Relaxed structures from a DFT study of these cases:
- trimethoxy(propyl)silane adsorbed on wurtzite CoO(0001) with 5.7 bridging OH per nm² (a model of cobalt's native oxide)
- the reaction O-H* + Si(nPr)(OMe)3 → O-Si(nPr)(OMe)2* + MeOH (Si(nPr)(OMe)3 = trimethoxy(propyl)silane) on wurtzite CoO(0001) with 5.7 bridging OH per nm² (a model of cobalt's native oxide)
- the reaction Si(nPr)(OMe)3 → Si(nPr)(OMe)2* + OMe* (Si(nPr)(OMe)3 = trimethoxy(propyl)silane) on wurtzite CoO(0001) with 5.7 bridging OH per nm² (a model of cobalt's native oxide)

They can include metastable forms and reference structures, such as a clean host or a free molecule. Learned potentials proposed many of the starting structures, and made any amorphous part.

A slab (C6Co48H32O59Si), relaxed in r2SCAN+rVV10 with the first 40 atoms held:
146
Lattice="12.7368 0 0 -6.3684 11.0304 0 0 0 32.5" pbc="T T F"
H 1.754 0.906 6.001
H 8.122 0.905 6.001
H 0.161 3.662 6
H 6.529 3.664 6.001
H -1.429 6.42 6.001
H 4.937 6.42 6.001
H -3.023 9.176 6.001
H 3.343 9.178 6.001
O 1.616 0.842 6.953
O 7.983 0.842 6.953
O 4.662 0.851 7.036
O 11.029 0.853 7.035
O 0.023 3.598 6.952
O 3.07 3.609 7.035
O 6.391 3.6 6.953
O 9.437 3.61 7.036
O -1.568 6.356 6.953
O 1.477 6.366 7.036
O 4.799 6.357 6.953
O 7.845 6.368 7.035
O -3.161 9.113 6.953
O -0.115 9.124 7.035
O 3.206 9.114 6.953
O 6.253 9.126 7.036
Co -0.131 1.685 7.573
Co 6.238 1.686 7.574
Co -1.722 4.443 7.574
Co 4.645 4.444 7.574
Co -3.314 7.199 7.574
Co 3.053 7.201 7.574
Co -4.906 9.958 7.574
Co 1.46 9.959 7.574
Co 3.228 1.888 7.74
Co 9.595 1.89 7.74
Co 1.635 4.645 7.739
Co 8.002 4.647 7.74
Co 0.044 7.403 7.741
Co 6.411 7.405 7.74
Co -1.55 10.16 7.74
Co 4.818 10.162 7.739
O 6.343 1.779 9.511
O -0.095 1.91 9.523
O 4.761 4.526 9.515
O -1.638 4.613 9.534
O 3.174 7.282 9.51
O -3.248 7.395 9.512
O 1.577 10.054 9.51
O -4.865 10.166 9.51
O 3.242 1.796 9.699
O 9.505 1.941 9.691
O 1.633 4.54 9.718
O 7.975 4.67 9.706
O 0.055 7.309 9.698
O 6.363 7.424 9.702
O -1.539 10.069 9.697
O 4.762 10.17 9.691
Co 7.942 0.867 10.143
Co 1.512 0.988 10.112
Co 6.378 3.627 10.121
Co 4.775 6.373 10.134
Co -1.653 6.465 10.144
Co 3.17 9.129 10.128
Co -3.258 9.246 10.113
Co 11.087 1.002 10.325
Co -0.067 3.726 10.265
Co 4.827 0.875 10.383
Co 3.235 3.631 10.387
Co 9.557 3.771 10.442
Co 1.644 6.39 10.377
Co 7.954 6.516 10.392
Co 0.052 9.151 10.372
Co 6.347 9.27 10.386
O 8.011 0.665 12.041
O 1.447 1.098 12.027
O 6.481 3.421 12.025
O 4.861 6.167 12.038
O 3.239 8.924 12.029
O -3.357 9.345 12.026
O -1.738 6.527 12.051
O -0.066 3.783 12.22
O 10.955 1.005 12.297
O 4.882 0.776 12.38
O 3.321 3.529 12.392
O 9.544 3.835 12.438
O 1.708 6.335 12.368
O 7.907 6.578 12.387
O 0.111 9.09 12.36
O 6.295 9.332 12.384
Co 6.542 1.673 12.846
Co -0.162 1.924 12.764
Co 5.011 4.417 12.837
Co -0.004 7.202 12.848
Co 3.391 7.189 12.841
Co -3.197 7.563 12.817
Co -4.828 10.331 12.793
Co 3.171 1.635 12.851
Co 9.326 1.917 12.895
Co 1.648 4.443 12.88
Co 7.817 4.658 12.862
Co 6.191 7.411 12.864
Co -1.623 9.906 12.854
Co 1.784 9.955 12.854
Co 4.566 10.152 12.858
Co -1.545 4.838 13.052
O 2.519 0.324 14.233
O -2.261 8.623 14.22
O 7.887 1.956 14.273
O 6.381 4.724 14.257
O -0.692 6.154 14.321
O 4.765 7.485 14.257
O 3.162 10.225 14.266
O 0.366 1.888 14.643
H 1.196 1.374 14.744
H -1.655 8.075 14.736
H 6.244 5.491 14.825
H 4.628 8.249 14.828
H -3.277 10.848 14.821
H 3.046 10.984 14.849
H 7.72 2.697 14.866
O 1.573 3.995 14.879
O -1.362 3.424 15.023
H 9.406 3.958 15.09
H 3.479 4.738 15.053
H -0.268 5.85 15.146
H 2.195 5.88 15.549
C 2.514 4.835 15.564
Si 0.205 3.292 15.732
C 10.28 3.98 15.745
H -2.269 5.015 16.035
H 11.878 0.681 16.601
H 10.056 3.385 16.636
H 2.632 4.517 16.601
O 0.064 4.812 16.573
H 1.462 1.616 16.986
C 0.556 2.189 17.227
C -0.57 1.189 17.528
H 11.275 1.729 17.867
C -0.381 5.035 17.886
H -0.976 5.954 17.918
H 0.792 2.755 18.132
H -5.691 10.602 18.243
H -1.007 4.22 18.269
C 12.554 0.156 18.579
H 0.466 5.156 18.572
H 5.368 10.493 18.787
H 0.096 0.64 19.518

A slab (C6Co48H32O59Si), relaxed in r2SCAN+rVV10 with the first 40 atoms held:
146
Lattice="12.7368 0 0 -6.3684 11.0304 0 0 0 32.5" pbc="T T F"
H 1.754 0.906 6.001
H 8.122 0.905 6.001
H 0.161 3.662 6
H 6.529 3.664 6.001
H -1.429 6.42 6.001
H 4.937 6.42 6.001
H -3.023 9.176 6.001
H 3.343 9.178 6.001
O 1.616 0.842 6.953
O 7.983 0.842 6.953
O 4.662 0.851 7.036
O 11.029 0.853 7.035
O 0.023 3.598 6.952
O 3.07 3.609 7.035
O 6.391 3.6 6.953
O 9.437 3.61 7.036
O -1.568 6.356 6.953
O 1.477 6.366 7.036
O 4.799 6.357 6.953
O 7.845 6.368 7.035
O -3.161 9.113 6.953
O -0.115 9.124 7.035
O 3.206 9.114 6.953
O 6.253 9.126 7.036
Co -0.131 1.685 7.573
Co 6.238 1.686 7.574
Co -1.722 4.443 7.574
Co 4.645 4.444 7.574
Co -3.314 7.199 7.574
Co 3.053 7.201 7.574
Co -4.906 9.958 7.574
Co 1.46 9.959 7.574
Co 3.228 1.888 7.74
Co 9.595 1.89 7.74
Co 1.635 4.645 7.739
Co 8.002 4.647 7.74
Co 0.044 7.403 7.741
Co 6.411 7.405 7.74
Co -1.55 10.16 7.74
Co 4.818 10.162 7.739
O 6.347 1.783 9.516
O -0.079 1.904 9.51
O 4.751 4.531 9.518
O -1.673 4.67 9.508
O 3.172 7.29 9.516
O -3.268 7.417 9.511
O 1.574 10.054 9.513
O -4.862 10.181 9.513
O 3.242 1.792 9.706
O 9.541 1.923 9.701
O 1.666 4.553 9.701
O 7.944 4.68 9.7
O 0.07 7.309 9.705
O 6.349 7.432 9.702
O -1.525 10.07 9.703
O 4.762 10.196 9.698
Co 7.951 0.871 10.131
Co 6.355 3.629 10.141
Co -0.067 3.757 10.12
Co 4.769 6.371 10.15
Co -1.663 6.515 10.134
Co 3.176 9.139 10.127
Co -3.257 9.268 10.122
Co 1.516 0.995 10.151
Co 4.83 0.877 10.399
Co 11.132 1.015 10.383
Co 3.24 3.625 10.413
Co 9.538 3.775 10.378
Co 1.654 6.386 10.401
Co 7.94 6.529 10.386
Co 0.059 9.146 10.393
Co 6.348 9.283 10.381
O 8.046 0.669 12.036
O 6.446 3.442 12.044
O -0.154 3.865 12.027
O -1.75 6.63 12.049
O 3.264 8.949 12.032
O -3.342 9.37 12.035
O 1.414 1.098 12.07
O 4.862 6.165 12.056
O 4.904 0.788 12.398
O 11.09 1.078 12.38
O 3.312 3.52 12.411
O 9.501 3.848 12.372
O 1.729 6.294 12.4
O 7.902 6.603 12.385
O 0.131 9.052 12.393
O 6.297 9.345 12.376
Co 6.583 1.689 12.843
Co 9.383 1.928 12.834
Co 7.784 4.686 12.849
Co -1.624 4.846 12.828
Co 3.399 7.202 12.836
Co -3.227 7.601 12.843
Co -4.829 10.335 12.827
Co 3.151 1.625 12.906
Co -0.052 2.097 12.857
Co 1.59 4.384 12.887
Co 4.976 4.422 12.914
Co -0.002 7.154 12.873
Co 6.183 7.429 12.858
Co -1.6 9.914 12.852
Co 1.796 9.954 12.854
Co 4.589 10.195 12.856
O 2.546 0.272 14.235
O 7.988 2.035 14.239
O 0.848 3.172 14.243
O -0.657 5.872 14.239
O -2.255 8.643 14.242
O 6.402 4.752 14.282
O 4.77 7.531 14.258
O 3.175 10.269 14.262
H -3.219 10.748 14.745
H 9.411 0.018 14.814
H 4.714 1.918 14.835
H 7.874 2.836 14.764
H -0.075 5.332 14.785
H 6.244 5.526 14.835
H -1.667 8.154 14.828
H 4.63 8.31 14.808
H 1.32 2.828 15.016
H 2.292 6.185 15.07
H -0.427 10.676 15.084
O 3.48 4.582 15.563
H 5.903 2.695 15.845
C 4.951 2.156 15.883
C 2.631 5.66 15.966
H 7.148 0.424 16.097
C -0.192 10.96 16.118
H 1.759 5.294 16.517
Si 3.66 3.293 16.559
H 3.185 6.366 16.588
H 4.142 0.32 16.697
C 5.099 0.851 16.678
O 2.172 2.629 16.675
H -0.109 10.038 16.698
H 1.728 0.644 16.999
C 1.75 1.588 17.547
H 5.33 1.086 17.723
H 5.499 5.202 17.663
H 0.744 1.82 17.898
O 4.045 3.764 18.081
H 6.114 3.664 18.308
H 2.413 1.5 18.41
C 5.292 4.385 18.362
H 5.25 4.79 19.373

A slab (C6Co48H32O59Si), relaxed in r2SCAN+rVV10 with the first 40 atoms held:
146
Lattice="12.7368 0 0 -6.3684 11.0304 0 0 0 32.5" pbc="T T F"
H 1.754 0.906 6.001
H 8.122 0.905 6.001
H 0.161 3.662 6
H 6.529 3.664 6.001
H -1.429 6.42 6.001
H 4.937 6.42 6.001
H -3.023 9.176 6.001
H 3.343 9.178 6.001
O 1.616 0.842 6.953
O 7.983 0.842 6.953
O 4.662 0.851 7.036
O 11.029 0.853 7.035
O 0.023 3.598 6.952
O 3.07 3.609 7.035
O 6.391 3.6 6.953
O 9.437 3.61 7.036
O -1.568 6.356 6.953
O 1.477 6.366 7.036
O 4.799 6.357 6.953
O 7.845 6.368 7.035
O -3.161 9.113 6.953
O -0.115 9.124 7.035
O 3.206 9.114 6.953
O 6.253 9.126 7.036
Co -0.131 1.685 7.573
Co 6.238 1.686 7.574
Co -1.722 4.443 7.574
Co 4.645 4.444 7.574
Co -3.314 7.199 7.574
Co 3.053 7.201 7.574
Co -4.906 9.958 7.574
Co 1.46 9.959 7.574
Co 3.228 1.888 7.74
Co 9.595 1.89 7.74
Co 1.635 4.645 7.739
Co 8.002 4.647 7.74
Co 0.044 7.403 7.741
Co 6.411 7.405 7.74
Co -1.55 10.16 7.74
Co 4.818 10.162 7.739
O 6.322 1.783 9.514
O -0.063 1.88 9.539
O 4.787 4.549 9.499
O -1.61 4.601 9.54
O 3.169 7.292 9.51
O -3.248 7.404 9.513
O 1.546 10.054 9.513
O -4.873 10.177 9.52
O 3.21 1.791 9.707
O 9.502 1.915 9.687
O 1.617 4.563 9.708
O 7.978 4.667 9.702
O 0.041 7.317 9.7
O 6.367 7.416 9.693
O -1.546 10.072 9.701
O 4.731 10.177 9.678
Co 7.921 0.868 10.14
Co 6.378 3.628 10.134
Co 4.772 6.385 10.135
Co -1.657 6.462 10.131
Co 3.146 9.14 10.126
Co -3.27 9.257 10.119
Co 1.511 0.969 10.239
Co 11.098 1 10.34
Co -0.04 3.691 10.278
Co 3.24 3.655 10.324
Co 6.319 9.27 10.345
Co 4.802 0.88 10.387
Co 9.56 3.75 10.397
Co 1.638 6.408 10.377
Co 7.955 6.514 10.381
Co 0.035 9.15 10.396
O 7.97 0.652 12.04
O 6.479 3.434 12.032
O 4.848 6.19 12.037
O 3.198 8.953 12.025
O -3.352 9.364 12.04
O -1.761 6.534 12.052
O 1.512 1.031 12.181
O 0.014 3.723 12.243
O 10.986 1.023 12.295
O 3.347 3.631 12.29
O 6.202 9.303 12.322
O 4.858 0.782 12.389
O 9.545 3.802 12.393
O 1.69 6.384 12.367
O 7.907 6.585 12.374
O 0.071 9.054 12.399
Co 3.388 7.229 12.828
Co -3.216 7.57 12.803
Co -4.915 10.232 12.796
Co 6.523 1.689 12.858
Co 3.212 1.757 12.861
Co 9.324 1.88 12.863
Co 1.699 4.489 12.866
Co 5.017 4.456 12.863
Co 7.833 4.664 12.852
Co -1.552 4.755 12.855
Co -0.048 7.159 12.871
Co 6.182 7.408 12.865
Co -1.635 9.929 12.859
Co 1.739 9.951 12.868
Co 4.529 10.179 12.866
Co -0.104 1.896 12.968
O 6.423 4.766 14.234
O 7.898 1.987 14.255
O -0.683 5.871 14.253
O 4.76 7.516 14.252
O -2.304 8.635 14.254
O 3.119 10.23 14.268
O -0.144 1.78 14.824
O 2.841 1.766 14.754
H 7.77 2.76 14.818
H 4.644 8.29 14.816
O -4.409 10.315 14.751
H 2.221 0.233 14.934
O 2.052 4.384 14.922
H -0.121 5.432 14.898
H 6.278 5.49 14.853
H -1.729 8.153 14.858
H -3.61 9.756 14.86
H 3.009 10.97 14.876
H 10.518 1.899 15.073
H 1.676 6.409 15.115
C -1.259 2.274 15.486
H -1.327 3.381 15.454
C 2.271 5.641 15.611
H 3.325 5.916 15.572
Si 2.717 3.022 15.72
H 5.472 2.003 15.836
O 4.205 3.636 16.083
H 11.49 1.983 16.548
C 5.242 2.796 16.557
H 6.135 3.405 16.7
H 1.951 5.55 16.652
H 0.95 0.788 16.809
H 0.772 3.219 17.188
C 1.746 2.725 17.281
H 4.976 2.333 17.515
C 1.52 1.246 17.621
H 2.48 0.72 17.658
H 2.262 3.222 18.113
C 0.79 1.06 18.945
H -0.184 1.557 18.924
H 0.621 0.004 19.165
H 1.358 1.489 19.774

A slab (C6Co48H32O59Si), relaxed in r2SCAN+rVV10 with the first 40 atoms held:
146
Lattice="12.7368 0 0 -6.3684 11.0304 0 0 0 32.5" pbc="T T F"
H 1.754 0.906 6.001
H 8.122 0.905 6.001
H 0.161 3.662 6
H 6.529 3.664 6.001
H -1.429 6.42 6.001
H 4.937 6.42 6.001
H -3.023 9.176 6.001
H 3.343 9.178 6.001
O 1.616 0.842 6.953
O 7.983 0.842 6.953
O 4.662 0.851 7.036
O 11.029 0.853 7.035
O 0.023 3.598 6.952
O 3.07 3.609 7.035
O 6.391 3.6 6.953
O 9.437 3.61 7.036
O -1.568 6.356 6.953
O 1.477 6.366 7.036
O 4.799 6.357 6.953
O 7.845 6.368 7.035
O -3.161 9.113 6.953
O -0.115 9.124 7.035
O 3.206 9.114 6.953
O 6.253 9.126 7.036
Co -0.131 1.685 7.573
Co 6.238 1.686 7.574
Co -1.722 4.443 7.574
Co 4.645 4.444 7.574
Co -3.314 7.199 7.574
Co 3.053 7.201 7.574
Co -4.906 9.958 7.574
Co 1.46 9.959 7.574
Co 3.228 1.888 7.74
Co 9.595 1.89 7.74
Co 1.635 4.645 7.739
Co 8.002 4.647 7.74
Co 0.044 7.403 7.741
Co 6.411 7.405 7.74
Co -1.55 10.16 7.74
Co 4.818 10.162 7.739
O 6.357 1.778 9.514
O -0.092 1.901 9.513
O 4.755 4.536 9.512
O -1.676 4.66 9.514
O 3.167 7.294 9.512
O -3.265 7.414 9.513
O 1.572 10.052 9.514
O -4.857 10.177 9.512
O 3.247 1.796 9.703
O 9.533 1.917 9.704
O 1.652 4.552 9.703
O 7.958 4.685 9.702
O 0.065 7.305 9.705
O 6.359 7.436 9.702
O -1.533 10.064 9.703
O 4.771 10.201 9.7
Co 1.515 0.995 10.128
Co 6.365 3.631 10.115
Co -0.075 3.747 10.135
Co 4.771 6.384 10.129
Co -1.664 6.506 10.142
Co 3.181 9.145 10.124
Co -3.259 9.26 10.139
Co 7.953 0.861 10.155
Co 4.833 0.874 10.384
Co 11.12 1.014 10.4
Co 3.238 3.633 10.394
Co 9.538 3.764 10.394
Co 1.651 6.388 10.397
Co 7.947 6.532 10.398
Co 0.055 9.143 10.392
Co 6.352 9.285 10.389
O 1.419 1.096 12.042
O 6.459 3.437 12.017
O 4.876 6.173 12.03
O 3.283 8.936 12.018
O 8.047 0.649 12.061
O -0.154 3.855 12.051
O -1.757 6.608 12.059
O -3.346 9.365 12.054
O 4.899 0.784 12.382
O 11.08 1.079 12.403
O 3.319 3.535 12.393
O 9.498 3.822 12.391
O 1.725 6.296 12.399
O 7.914 6.6 12.4
O 0.134 9.042 12.384
O 6.306 9.342 12.387
Co 6.567 1.687 12.82
Co -0.044 2.081 12.849
Co 4.992 4.43 12.846
Co 7.786 4.679 12.846
Co -1.634 4.827 12.845
Co 3.404 7.191 12.833
Co -4.827 10.346 12.834
Co 3.164 1.632 12.866
Co 9.361 1.905 12.903
Co 1.591 4.396 12.872
Co -0.014 7.148 12.884
Co 6.191 7.426 12.869
Co -3.211 7.6 12.876
Co -1.591 9.911 12.856
Co 1.803 9.925 12.868
Co 4.596 10.193 12.868
O 2.508 0.346 14.231
O 7.903 2.066 14.247
O 0.95 3.111 14.244
O -0.644 5.842 14.242
O -2.22 8.658 14.248
O 6.376 4.731 14.264
O 4.768 7.477 14.264
O 3.197 10.162 14.257
H 7.733 2.889 14.723
H 1.542 2.613 14.819
H -0.061 5.329 14.813
H 6.232 5.502 14.826
H -1.576 8.253 14.842
H 4.611 8.274 14.785
H -3.255 10.876 14.789
H 5.614 0.449 15.023
H 3.019 10.739 15.013
H 4.415 2.71 15.081
H 1.636 7.388 15.124
O 0.552 8.988 15.821
C 5.52 0.366 16.115
C 1.493 7.94 16.057
C 4.307 2.6 16.167
H -1.791 10.863 16.296
H 3.345 2.117 16.357
H 2.46 8.339 16.37
H 6.398 2.291 16.533
H 4.286 3.606 16.59
C 5.455 1.77 16.726
O 2.018 10.993 16.704
H 1.11 7.253 16.817
Si 0.525 10.332 16.753
H 8.815 1.946 17.077
C 8.871 0.976 17.577
H 9.913 0.758 17.812
H 5.36 1.697 17.816
H -1.291 8.627 18.15
O 0.295 9.973 18.337
H 8.3 1.009 18.507
C -0.924 9.422 18.809
H -1.697 10.193 18.89
H -0.749 9.001 19.799

A slab (C6Co48H32O59Si), relaxed in r2SCAN+rVV10 with the first 40 atoms held:
146
Lattice="12.7368 0 0 -6.3684 11.0304 0 0 0 32.5" pbc="T T F"
H 1.754 0.906 6.001
H 8.122 0.905 6.001
H 0.161 3.662 6
H 6.529 3.664 6.001
H -1.429 6.42 6.001
H 4.937 6.42 6.001
H -3.023 9.176 6.001
H 3.343 9.178 6.001
O 1.616 0.842 6.953
O 7.983 0.842 6.953
O 4.662 0.851 7.036
O 11.029 0.853 7.035
O 0.023 3.598 6.952
O 3.07 3.609 7.035
O 6.391 3.6 6.953
O 9.437 3.61 7.036
O -1.568 6.356 6.953
O 1.477 6.366 7.036
O 4.799 6.357 6.953
O 7.845 6.368 7.035
O -3.161 9.113 6.953
O -0.115 9.124 7.035
O 3.206 9.114 6.953
O 6.253 9.126 7.036
Co -0.131 1.685 7.573
Co 6.238 1.686 7.574
Co -1.722 4.443 7.574
Co 4.645 4.444 7.574
Co -3.314 7.199 7.574
Co 3.053 7.201 7.574
Co -4.906 9.958 7.574
Co 1.46 9.959 7.574
Co 3.228 1.888 7.74
Co 9.595 1.89 7.74
Co 1.635 4.645 7.739
Co 8.002 4.647 7.74
Co 0.044 7.403 7.741
Co 6.411 7.405 7.74
Co -1.55 10.16 7.74
Co 4.818 10.162 7.739
O 6.355 1.782 9.507
O -0.08 1.907 9.506
O -1.7 4.633 9.524
O 4.758 4.553 9.509
O 3.163 7.312 9.517
O -3.266 7.412 9.511
O 1.568 10.074 9.521
O -4.859 10.179 9.513
O 3.241 1.802 9.699
O 9.547 1.922 9.697
O 1.654 4.56 9.701
O 7.981 4.663 9.707
O 0.052 7.302 9.704
O 6.365 7.432 9.704
O -1.537 10.055 9.697
O 4.765 10.194 9.704
Co 1.514 0.997 10.135
Co 6.369 3.637 10.1
Co -0.078 3.751 10.126
Co 4.767 6.397 10.131
Co -1.674 6.481 10.132
Co 3.167 9.157 10.137
Co -3.264 9.257 10.132
Co 7.966 0.896 10.166
Co 4.833 0.872 10.358
Co 11.126 1.027 10.4
Co 3.243 3.641 10.382
Co 1.647 6.395 10.388
Co 7.952 6.51 10.387
Co 0.055 9.144 10.377
Co 6.354 9.283 10.383
Co 9.534 3.73 10.477
O 6.426 3.444 12.001
O -0.136 3.876 12.043
O 4.843 6.204 12.038
O -3.363 9.351 12.049
O 8.049 0.742 12.062
O 1.434 1.113 12.051
O -1.762 6.598 12.051
O 3.244 8.985 12.062
O 4.883 0.753 12.344
O 11.123 1.084 12.369
O 3.321 3.55 12.379
O 1.73 6.319 12.389
O 7.905 6.561 12.386
O 0.113 9.04 12.382
O 6.324 9.334 12.39
O 9.497 3.746 12.467
Co 3.188 1.648 12.835
Co 6.517 1.694 12.819
Co -0.039 2.101 12.846
Co 4.984 4.451 12.841
Co 7.79 4.625 12.834
Co -1.645 4.806 12.824
Co -3.233 7.576 12.845
Co -1.615 9.895 12.847
Co 1.743 10.005 12.78
Co 4.618 10.206 12.793
Co -4.809 10.366 12.837
Co 1.598 4.416 12.851
Co -0.018 7.14 12.858
Co 3.389 7.227 12.857
Co 6.201 7.415 12.85
Co 9.393 1.758 13.271
O 3.125 10.72 14.094
O 2.575 0.371 14.228
O -0.639 5.848 14.235
O -2.249 8.621 14.238
O 7.671 2.097 14.335
O 0.985 3.134 14.251
O 6.365 4.744 14.258
O 4.788 7.489 14.263
H 12.176 0.035 14.725
H 7.41 2.939 14.734
H 1.635 2.63 14.754
H -0.014 5.341 14.767
H 6.23 5.529 14.803
H -1.654 8.128 14.814
H -3.178 10.894 14.77
H 9.409 4.206 14.88
H 4.736 8.225 14.88
H 7.135 8.871 15.108
H 3.059 10.718 15.059
O 10.528 2.516 15.228
C 9.94 3.743 15.712
C 12.335 0.285 15.784
H 0.557 0.815 15.804
H -2.019 4.424 16.056
C 7.22 9.127 16.17
H -4.554 9.624 16.302
Si 11 1.411 16.385
H 9.23 3.551 16.519
H 5.118 9.479 16.544
H 7.89 1.359 16.632
C 6.068 10.023 16.606
H 0.116 3.405 16.689
H 7.237 8.192 16.736
O 9.747 0.46 16.826
C 8.523 0.92 17.406
O 11.439 2.245 17.719
C -0.205 3.159 17.708
H 6.181 10.273 17.667
H 8.019 0.057 17.841
H 8.722 1.647 18.197
H 0.64 2.724 18.245
H -0.509 4.077 18.215

A slab (C6Co48H32O59Si), relaxed in r2SCAN+rVV10 with the first 40 atoms held:
146
Lattice="12.7368 0 0 -6.3684 11.0304 0 0 0 32.5" pbc="T T F"
H 1.754 0.906 6.001
H 8.122 0.905 6.001
H 0.161 3.662 6
H 6.529 3.664 6.001
H -1.429 6.42 6.001
H 4.937 6.42 6.001
H -3.023 9.176 6.001
H 3.343 9.178 6.001
O 1.616 0.842 6.953
O 7.983 0.842 6.953
O 4.662 0.851 7.036
O 11.029 0.853 7.035
O 0.023 3.598 6.952
O 3.07 3.609 7.035
O 6.391 3.6 6.953
O 9.437 3.61 7.036
O -1.568 6.356 6.953
O 1.477 6.366 7.036
O 4.799 6.357 6.953
O 7.845 6.368 7.035
O -3.161 9.113 6.953
O -0.115 9.124 7.035
O 3.206 9.114 6.953
O 6.253 9.126 7.036
Co -0.131 1.685 7.573
Co 6.238 1.686 7.574
Co -1.722 4.443 7.574
Co 4.645 4.444 7.574
Co -3.314 7.199 7.574
Co 3.053 7.201 7.574
Co -4.906 9.958 7.574
Co 1.46 9.959 7.574
Co 3.228 1.888 7.74
Co 9.595 1.89 7.74
Co 1.635 4.645 7.739
Co 8.002 4.647 7.74
Co 0.044 7.403 7.741
Co 6.411 7.405 7.74
Co -1.55 10.16 7.74
Co 4.818 10.162 7.739
O 6.344 1.769 9.519
O -0.068 1.885 9.516
O 4.749 4.516 9.519
O -1.669 4.654 9.51
O 3.171 7.282 9.515
O -3.263 7.411 9.508
O 1.577 10.044 9.512
O -4.858 10.185 9.512
O 3.246 1.794 9.707
O 9.54 1.916 9.701
O 1.669 4.541 9.704
O 7.949 4.673 9.7
O 0.07 7.301 9.703
O 6.351 7.427 9.698
O -1.522 10.074 9.704
O 4.754 10.193 9.696
Co 7.952 0.86 10.127
Co 6.359 3.618 10.131
Co -0.061 3.739 10.119
Co 4.769 6.36 10.134
Co -1.66 6.501 10.13
Co 3.176 9.128 10.131
Co -3.253 9.263 10.111
Co 1.533 0.992 10.179
Co 4.821 0.878 10.419
Co 11.131 1.01 10.385
Co 3.241 3.614 10.437
Co 9.54 3.765 10.383
Co 1.654 6.375 10.397
Co 7.944 6.524 10.379
Co 0.059 9.14 10.387
Co 6.348 9.283 10.362
O 8.046 0.656 12.033
O 6.461 3.432 12.037
O -0.158 3.839 12.029
O 4.872 6.167 12.04
O -1.751 6.613 12.043
O 3.263 8.933 12.035
O -3.344 9.354 12.022
O 1.468 1.116 12.098
O 4.885 0.782 12.415
O 11.082 1.072 12.383
O 3.314 3.533 12.434
O 9.503 3.829 12.379
O 1.725 6.288 12.396
O 7.908 6.594 12.375
O 0.132 9.045 12.386
O 6.292 9.351 12.352
Co 6.571 1.673 12.822
Co 7.793 4.675 12.843
Co -1.623 4.831 12.828
Co 3.405 7.184 12.84
Co 6.194 7.437 12.827
Co -3.223 7.592 12.837
Co -1.603 9.904 12.827
Co 4.585 10.188 12.847
Co -4.833 10.332 12.805
Co 9.367 1.912 12.851
Co -0.045 2.066 12.852
Co 1.574 4.377 12.871
Co 4.997 4.422 12.88
Co -0.005 7.145 12.862
Co 1.797 9.942 12.851
Co 3.161 1.644 13.082
O 7.951 2.005 14.249
O 0.858 3.139 14.246
O -0.671 5.872 14.233
O 4.801 7.531 14.244
O -2.243 8.637 14.237
O 2.509 0.164 14.278
O 6.408 4.783 14.276
O 3.176 10.255 14.26
H 2.99 4.919 14.7
H -3.275 10.576 14.735
H 5.267 0.471 14.85
H 7.821 2.806 14.771
H -0.087 5.364 14.807
H 6.306 5.609 14.764
H -1.652 8.133 14.807
H 4.664 8.325 14.774
H 3.044 11.026 14.823
H 1.273 2.795 15.051
H 1.696 7.137 15.099
O 4.428 2.318 15.199
C 5.119 1.152 15.689
C 3.293 4.941 15.757
H 4.216 5.531 15.771
H 6.095 1.429 16.087
C 1.975 7.087 16.158
H 2.876 7.691 16.281
Si 3.647 3.228 16.351
H 4.539 0.637 16.459
H 1.277 5.073 16.517
C 2.209 5.644 16.586
H 1.993 0.509 16.692
O 2.207 2.565 16.734
H 6.278 3.85 16.721
H 1.17 7.55 16.734
C 1.974 1.331 17.411
H 2.489 5.619 17.645
O 4.548 3.199 17.714
C 5.881 3.702 17.732
H 0.988 1.384 17.872
H 2.721 1.172 18.192
H 6.517 2.992 18.263
H 5.905 4.658 18.26
